Calculated properties

a shorted capacitor of polar (Pca21) Hf0.5Zr0.5O2 (001) on Ti-ended TiN(111) and under Au(111) (8 cation planes thick, ordered alloy, rock-salt TiN and fcc Au strained to fit the film, abrupt single-domain model, polarization counted from cubic fluorite) was studied in LDA on r2SCAN+rVV10 geometries (remark: not checked against measurements; an electrode reconstructed; such voltages were far off in lab checks, mostly with the wrong sign), where its (φ_n^top − φ_n^bottom)/e at zero displacement field equals 1.88 V.

a shorted capacitor of polar (Pca21) Hf0.5Zr0.5O2 (111) between Ir(111) electrodes (6 cation planes thick, ordered alloy, fcc Ir strained to fit the film, abrupt single-domain model, polarization counted from cubic fluorite, with 1/2 O added for each outermost cation at its top interface) was studied in TASK on r2SCAN+rVV10 geometries (remark: not checked against measurements; such voltages were far off in lab checks, mostly with the wrong sign), where its (φ_n^top − φ_n^bottom)/e at zero displacement field equals 0.63 V.

the Pt(111)/wz-Al₀.₆₇Sc₀.₃₃N(0001)/Pt(111) heterostructure under short-circuit conditions (8 cation planes thick, ordered alloy with zigzag chains of the rarer cation, fcc Pt strained to fit the film, abrupt single-domain model, with Ta in place of the metal of the electrode's first plane at its top interface) was studied in TASK on r2SCAN+rVV10 geometries (remark: not checked against measurements; an electrode reconstructed; such voltages were far off in lab checks, mostly with the wrong sign), where its (φ_n^top − φ_n^bottom)/e at zero displacement field equals -0.86 V.

a shorted capacitor of polar (Pca21) Hf0.5Zr0.5O2 (001) between Si-ended CoSi2(001) electrodes (8 cation planes thick, ordered alloy, fluorite-type CoSi2 strained to fit the film, abrupt single-domain model, polarization counted from cubic fluorite, with 1/2 H added for each outermost cation at its top interface) was studied in r2SCAN+rVV10 (remark: not checked against measurements; the electrode is strained by up to 5.1%; such voltages were far off in lab checks, mostly with the wrong sign), where its (φ_n^top − φ_n^bottom)/e at zero displacement field equals -0.32 V.

a shorted capacitor of polar (Pca21) Hf0.5Zr0.5O2 (001) between Ti-ended TiN(111) electrodes (8 cation planes thick, ordered alloy, rock-salt TiN strained to fit the film, abrupt single-domain model, polarization counted from cubic fluorite, with W in place of the metal of the electrode's first plane at its top interface) was studied in RPBE on r2SCAN+rVV10 geometries (remark: not checked against measurements; such voltages were far off in lab checks, mostly with the wrong sign), where its (φ_n^top − φ_n^bottom)/e at zero displacement field equals 0.75 V.

a shorted capacitor of wurtzite Al0.67Sc0.33N (0001) on Pt(111) and under W-ended WN(0001) (8 cation planes thick, ordered alloy with zigzag chains of the rarer cation, fcc Pt and NiAs-type WN strained to fit the film, abrupt single-domain model) was studied in PBEsol on r2SCAN+rVV10 geometries (remark: not checked against measurements; such voltages were far off in lab checks, mostly with the wrong sign), where its (φ_n^top − φ_n^bottom)/e at zero displacement field equals -0.80 V.